Compound	System	Method	Remark	RA [fΩ m²]	Mean electron reflection probability [%]	Landauer conductance per unit area [×10¹⁵ S/m²]
fcc-Cu(111)/melt-quenched-W2C/fcc-Cu(111) stack with a barrier of about 10 Å	the lowest in energy of 3 small samples, listed from the bottom up, close-packed rows parallel, the two leads twinned	LAK + Landauer transport	the same calculation in r2SCAN missed its lab check on sharp joins of pure metals; a learned potential made the glass	2.40	72.8	0.3029